- hydroxylated (101) face of α-cristobalite SiO2 with 4.9 OH nm⁻² present as single silanols, band of the O-H stretch of weakly hydrogen-bonded OH bonded to Hf and Si (one mode per cell) at the reacting site after the step O-HfBr3* + NH3 → O-HfBr2(NH2)* + HBr (earlier: HfBr4 binds at O-H and loses Br as HBr), lateral cell size 1.6 nm²: HSE06-D3(BJ) (remark: the product may have lower forms) mean length of the bonds involved in the stretch 0.967 Å